CrSe$_{4}$SnZn (Imma, orthorhombic) by DFT (r2SCAN) => calculated electronic band gap 0.00 eV
CoNi (C2, monoclinic) by DFT (r2SCAN) => Co 3d partial density of states at the Fermi level per eV per Co atom 0.84, Ni 3d partial density of states at the Fermi level per eV per Ni atom 0.80
Pd5B (P21/c) by DFT (r2SCAN) => single-crystal elastic constant C11 238 GPa, single-crystal elastic constant C12 148 GPa, single-crystal elastic constant C13 142 GPa, single-crystal elastic constant C22 223 GPa, single-crystal elastic constant C23 144 GPa, single-crystal elastic constant C33 229 GPa
O$_{3}$RhY (Cmcm, orthorhombic) by r²SCAN shifted to the HSE06 gap => n$_{a}$(589 nm) 2.58, refractive index n along [010] at λ = 589 nm 2.45, refractive index along the c axis at 589 nm 2.51
AgLaS$_{3}$Sr (Pnma, orthorhombic) by hybrid DFT (HSE06) => calculated electronic band gap 2.44 eV
Cl$_{4}$LiTl (C2/m, monoclinic) by r²SCAN+rVV10 => single-crystal elastic constant C11 23.9 GPa, single-crystal elastic constant C12 9.4 GPa, single-crystal elastic constant C13 14.0 GPa, single-crystal elastic constant C22 45.8 GPa, single-crystal elastic constant C23 15.5 GPa, single-crystal elastic constant C33 34.8 GPa
GeLiNiO$_{4}$ (Imma, orthorhombic) by r²SCAN+U => formation energy per atom -1.73 eV atom⁻¹
CoGeTi$_{4}$ (P4/mcc, tetragonal) by DFT (r2SCAN) => ε″ (interband, 3 eV) 20, ε″ (interband, 5 eV) 9.8
Co$_{3}$FeZn$_{2}$ (Cmmm, orthorhombic) by DFT (r2SCAN) => total magnetic moment per atom 0.00 Bohr magnetons per atom
Cu$_{2}$C$_{4}$N$_{2}$H$_{3}$SCl (P$\bar{1}$, triclinic) by r²SCAN+rVV10 shifted to the HSE06 gap => calculated E$_{onset}$ − E$_{g}$ 0.05 eV, direct absorption onset at α = 10 μm⁻¹ 2.45 eV, direct optical absorption coefficient α at λ = 589 nm 0.00 per μm, maximum theoretical PV efficiency for a 0.5-micrometer-thick absorber (direct absorption only) 16.8 %
BiScSe (P4/nmm, tetragonal) by r²SCAN+rVV10 => width of the hyperbolic region 0.80 eV, interband ε$_{2}$ averaged over 800–2500 nm 14
ordered SrTe$_{0.5}$Se$_{0.5}$ (P4/mmm, tetragonal) by r²SCAN+rVV10 shifted to the HSE06 gap => ordinary index n$_{o}$ at 589 nm (E ⊥ c) 2.40, refractive index along the c axis at 589 nm 2.39
AgIrO4 (P-1) by DFT (r2SCAN) => first-neighbor distance r(Ir–O) 1.82 angstrom, first-neighbor distance r(Ag–O) 2.10 angstrom
Ba2Zn4GaSi3 (P-4m2) by DFT (r2SCAN) => Ba 5d partial density of states at the Fermi level per eV per Ba atom 0.27, Zn 3d partial density of states at the Fermi level per eV per Zn atom 0.013, Ga 4s partial density of states at the Fermi level per eV per Ga atom 0.079, Ga 4p partial density of states at the Fermi level per eV per Ga atom 0.41, Si 3p partial density of states at the Fermi level per eV per Si atom 0.37
Ga$_{2}$La$_{3}$Pt$_{4}$ (C2/m, monoclinic) by DFT (r2SCAN) => shear modulus G 15.4 GPa, modulus of elasticity 43.8 GPa, Poisson ratio 0.42, ρ$_{calc}$ 11.1 g/cc, bulk modulus under hydrostatic loading 86.0 GPa, universal anisotropy index (5G_V/G$_{R}$ + K$_{V}$/K$_{R}$ − 6) 2.1
Sr2RhH7 (C2/c) by r²SCAN shifted to the HSE06 gap => refractive index n along [010] at λ = 589 nm 2.08, n(589 nm) at 50° from the a axis 2.09, refractive index at 26° from [001] at a wavelength of 589 nm 2.10
Cl$_{8}$NpSn$_{2}$Tl (P$\bar{1}$, triclinic) by r²SCAN+rVV10 shifted to the HSE06 gap => n(589 nm) at 32° from the a axis 1.94, refractive index n at 41° from [010] (λ = 589 nm) 1.97, refractive index at 24° from [001] at a wavelength of 589 nm 2.02
AlRu$_{2}$Sc$_{2}$ (Immm, orthorhombic) by DFT (r2SCAN) => ε″ (interband, 0.5 eV) 53, ε″ (interband, 0.75 eV) 40, ε″ (interband, 1 eV) 44, ε″ (interband, 1.25 eV) 35, ε″ (interband, 1.5 eV) 29, ε″ (interband, 2 eV) 21
Cs$_{2}$KPo$_{4}$Ta (I$\bar{4}$2m, tetragonal) by r²SCAN+rVV10 => Cs 5p PDOS per atom integrated over occupied states 6.0, band center ε_5p − E$_{VBM}$ of occupied Cs states -8.62 eV, K 3p PDOS per atom integrated over occupied states 6.0, band center ε_3p − E$_{VBM}$ of occupied K states -14.05 eV, Ta 5d PDOS per atom integrated over occupied states 3.7, band center ε_5d − E$_{VBM}$ of occupied Ta states -1.70 eV
CsNdTe$_{3}$Zn (Cmcm, orthorhombic) by r²SCAN+rVV10 (remark: 4f levels left out) => first-order pressure coefficient of the electronic gap -112 meV/GPa, calculated volume deformation potential of the band gap a$_{V}$ 2.25 eV, calculated volume deformation potential of the minimum direct band gap 1.07 eV, bulk modulus under hydrostatic loading 20.1 GPa
O$_{6}$PaRb$_{2}$U (P4/mmm, tetragonal) by DFT (r2SCAN) => U 6d PDOS per atom integrated over occupied states 1.6, band center ε_6d − E$_{VBM}$ of occupied U states -4.28 eV, U 5f PDOS per atom integrated over occupied states 2.6, band center ε_5f − E$_{VBM}$ of occupied U states -1.94 eV, O 2p PDOS per atom integrated over occupied states 4.7, band center ε_2p − E$_{VBM}$ of occupied O states -3.36 eV
Cl$_{7}$Fr$_{3}$Mn$_{2}$ (I4/mmm, tetragonal) by r²SCAN+U+rVV10 => first-neighbor distance r(Mn–Cl) 2.51 angstrom, first-neighbor distance r(Fr–Cl) 3.55 angstrom
LaHfCo (P4/nmm) by DFT (r2SCAN) => Bader partial charge averaged over La sites 0.86 e, Bader partial charge averaged over Hf sites 1.07 e, Bader partial charge averaged over Co sites -1.94 e
HfTiInC (P63mc) by DFT (r2SCAN) => formation energy per atom -0.79 eV atom⁻¹